## rhombohedral Ca3Ni8Pd in #166
r2SCAN results
states at the Fermi level per eV per atom of its element (Ca 3d): 0.16
states at the Fermi level per eV per atom of its element (Ni 3d): 0.68
states at the Fermi level per eV per atom of its element (Pd 4d): 0.18

## orthorhombic Ta6Mo5Ga in #71
r2SCAN results
states at the Fermi level per eV per atom of its element (Ta 5d): 0.46
states at the Fermi level per eV per atom of its element (Mo 4d): 0.53
states at the Fermi level per eV per atom of its element (Ga 4s): 0.047
states at the Fermi level per eV per atom of its element (Ga 4p): 0.24

## orthorhombic Sc3Zr2Al in #65
r2SCAN results
states at the Fermi level per eV per atom of its element (Sc 3d): 0.72
states at the Fermi level per eV per atom of its element (Zr 4d): 0.85
states at the Fermi level per eV per atom of its element (Al 3p): 0.28

## trigonal Ba3Cu2Zn2Sb4 in #164
r2SCAN+rVV10 results
states at the Fermi level per eV per atom of its element (Ba 5d): 0.012
states at the Fermi level per eV per atom of its element (Cu 3d): 0.014
states at the Fermi level per eV per atom of its element (Zn 3d): 0.001
states at the Fermi level per eV per atom of its element (Sb 5s): 0.004
states at the Fermi level per eV per atom of its element (Sb 5p): 0.031

## orthorhombic Zr4NiGa3 in #25
r2SCAN results
states at the Fermi level per eV per atom of its element (Zr 4d): 1.07
states at the Fermi level per eV per atom of its element (Ni 3d): 0.68
states at the Fermi level per eV per atom of its element (Ga 4s): 0.011
states at the Fermi level per eV per atom of its element (Ga 4p): 0.23

## orthorhombic La2CoC in #71
r2SCAN+rVV10 results
states at the Fermi level per eV per atom of its element (La 5d): 0.71
states at the Fermi level per eV per atom of its element (La 4f): 0.081
states at the Fermi level per eV per atom of its element (Co 3d): 0.93
states at the Fermi level per eV per atom of its element (C 2p): 0.20

## hexagonal Ti4C2BiSb in #187
r2SCAN results
states at the Fermi level per eV per atom of its element (Ti 3d): 1.08
states at the Fermi level per eV per atom of its element (C 2p): 0.061
states at the Fermi level per eV per atom of its element (Bi 6s): 0.027
states at the Fermi level per eV per atom of its element (Bi 6p): 0.37
states at the Fermi level per eV per atom of its element (Sb 5s): 0.015
states at the Fermi level per eV per atom of its element (Sb 5p): 0.56

## Sc2MgAl in P4/mmm
r2SCAN results
states at the Fermi level per eV per atom of its element (Sc 3d): 0.73
states at the Fermi level per eV per atom of its element (Al 3p): 0.12

## tetragonal BaTiRhP2 in #119
r2SCAN results
states at the Fermi level per eV per atom of its element (Ba 5d): 0.11
states at the Fermi level per eV per atom of its element (Ti 3d): 0.60
states at the Fermi level per eV per atom of its element (Rh 4d): 0.79
states at the Fermi level per eV per atom of its element (P 3p): 0.19

## monoclinic LaPdCuSn2 in #11
r2SCAN results
states at the Fermi level per eV per atom of its element (La 5d): 0.66
states at the Fermi level per eV per atom of its element (La 4f): 0.11
states at the Fermi level per eV per atom of its element (Pd 4d): 0.22
states at the Fermi level per eV per atom of its element (Cu 3d): 0.11
states at the Fermi level per eV per atom of its element (Sn 5s): 0.052
states at the Fermi level per eV per atom of its element (Sn 5p): 0.39

## orthorhombic Y4AuSe3 in #65
r2SCAN results
states at the Fermi level per eV per atom of its element (Y 4d): 0.85
states at the Fermi level per eV per atom of its element (Au 5d): 0.067
states at the Fermi level per eV per atom of its element (Se 4p): 0.093

## orthorhombic ScRuRhIn in #47
r2SCAN results
states at the Fermi level per eV per atom of its element (Sc 3d): 0.23
states at the Fermi level per eV per atom of its element (Ru 4d): 0.60
states at the Fermi level per eV per atom of its element (Rh 4d): 0.56
states at the Fermi level per eV per atom of its element (In 5s): 0.019
states at the Fermi level per eV per atom of its element (In 5p): 0.21

## rhombohedral Ba7Nb6O21 in #166
r2SCAN results
states at the Fermi level per eV per atom of its element (Ba 5d): 0.017
states at the Fermi level per eV per atom of its element (Nb 4d): 0.57
states at the Fermi level per eV per atom of its element (O 2p): 0.028

## triclinic NiRh2Cu6 in #2
r2SCAN results
states at the Fermi level per eV per atom of its element (Ni 3d): 0.85
states at the Fermi level per eV per atom of its element (Rh 4d): 1.25
states at the Fermi level per eV per atom of its element (Cu 3d): 0.16

## orthorhombic SrRh2Si2 in #70
r2SCAN results
states at the Fermi level per eV per atom of its element (Sr 4d): 0.26
states at the Fermi level per eV per atom of its element (Rh 4d): 0.32
states at the Fermi level per eV per atom of its element (Si 3p): 0.28

## monoclinic V2RuIr in #11
r2SCAN results
states at the Fermi level per eV per atom of its element (V 3d): 0.77
states at the Fermi level per eV per atom of its element (Ru 4d): 0.30
states at the Fermi level per eV per atom of its element (Ir 5d): 0.25